second intermediate in the aqueous cleavage of the Si-C bond of Si(NH2)3-CH2SiH3 (a cluster model of SiCN) by water, 3 further explicit waters, in pure water, associative path; at this point: adduct / ωB97M-V/SMD//B3LYP-D4 / Wiberg bond order between the central Si and the leaving C 0.68 / IAO atomic charge at the Si centre 1.66 e / IAO atomic charge on the departing C atom -1.09 e
interstitial B at the Si-terminated CoSi<sub>2</sub>(111) ∥ Ta-terminated WC-prototype TaN(0001) coincidence interface, 0.86 nm² of interface per solute atom, surface cell ratio 7:12, relative rotation 10.9°, residual TaN strain -2.2% / -2.2% / r2SCAN meta-GGA (remark: not checked against measurements; an idealized interface, with no sites tried inside the TaN; the conductor would break within itself first) / interstitial-solute segregation energy to the CoSi<sub>2</sub> fracture surface from bulk CoSi<sub>2</sub> (negative for favorable segregation) -1.96 eV
clean (110) facet of W, reaction [C3H7O]* + HfCl4 → Cl* + [C3H7O]HfCl3 at a full inhibitor layer of isopropanol (bound by iPrOH → C3H7O* + ½ H2; 4.0 per nm²), cell footprint 1.48 nm² / optB88-vdW//r2SCAN+rVV10 (remark: not checked against measurements; a higher saddle may lie on the way; an unconfirmed saddle) / ΔE<sub>TS</sub> (vs. separated reactants) 0.74 eV / transition-state energy relative to the adsorbed state 1.23 eV
a-InGaZnO<sub>4</sub> obtained at a quenching rate of 270 K ps⁻¹, In atom (bonded to 6 O; 3.89 Å from the defect) at an O vacancy (charge 0; the missing O was bonded to 1 In, 1 Ga and 2 Zn; nearest metals Ga at 1.7 Å, In at 1.8 Å, Zn at 2.5 Å, Zn at 2.6 Å and Ga at 3.4 Å) / LAK on r2SCAN geometries (remark: such values missed their lab check, which had only other elements; a learned potential made the glass; the sign means little, as η is near 1) / indium-115 quadrupolar coupling C_Q 180 MHz
diamond cubic Si (Fd-3m), N on Si's site next to interstitial F, charge 0, C1 but nearly Cs symmetry, local vibrational mode: the 3rd highest of 3 / r2SCAN meta-GGA / harmonic wavenumber 672 cm⁻¹ / harmonic vibrational frequency (64-site supercell, single k-point) 665 cm⁻¹ / harmonic vibrational frequency with the defect's ¹⁴N replaced by ¹⁵N 654 cm⁻¹ / harmonic frequency with one ²⁸Si atom 1.84 Å from the defect's N replaced by ³⁰Si 670 cm⁻¹
single Ni adatom on uncoated AlN(10-10), before reaction with the surface / DFT (PBEsol) (remark: the same calculation in r2SCAN+rVV10 missed its lab check) / energy required to remove the adatom from the surface to vacuum as a free atom 3.34 eV
In3AlAs4 (P-43m), Ge on As's site, an ordered alloy, with the pure elements as reservoirs / HSE06 hybrid DFT (remark: not checked against measurements) / ΔH<sub>f</sub> (E<sub>F</sub> = E<sub>VBM</sub> + E<sub>g</sub>/2) 1.57 eV / defect charge state q (E<sub>F</sub> at midgap) -1 e / defect formation energy of the -1 charge state for E<sub>F</sub> at the valence band edge 2.09 eV
Rh6 cluster on Mo(110), before reaction with the surface / RPBE (remark: the same calculation in r2SCAN+rVV10 missed its lab check) / energy of the heaped or upright form less the flat-lying form 2.79 eV